Simulation summary

[r2SCAN+rVV10] freestanding (112)-oriented tetragonal Hf0.5Zr0.5O2 (P42/nmc) thin film with a thickness of 8 cation layers, indexed on a 3.6 × 3.6 × 5.2 Å cell, Hf and Zr in alternate planes, with 3 NH3 taken up on each face per 37 Å² cell (remark: not checked against measurements; it may have no barrier to the lower form; only metastable): average Bader charge on surface O atoms bonded to 3 cations = -1.31 e, ⟨dM–OH⟩ for surface μ_2-OH = 2.20 Å, average q_Bader of surface OH bound to 2 cations = -0.74 e
[r2SCAN+rVV10] freestanding (100)-oriented tetragonal HfO2 (P42/nmc) thin film with a thickness of 8 cation layers, indexed on a 3.6 × 3.6 × 5.2 Å cell, with 3 NH3 taken up on each face per 37 Å² cell (remark: not checked against measurements; some molecules are loosely bound and turn easily; sensitive to the arrangement of H): average Bader charge of O bonded to 3 cations at the surface with the lower vacuum level = -1.31 e, mean bond distance of OH bridging 2 cations on the side with the lower vacuum level = 2.23 Å, average Bader charge q(OH) at sites with 2 nearest-neighbour cations on the face of lower vacuum level = -0.71 e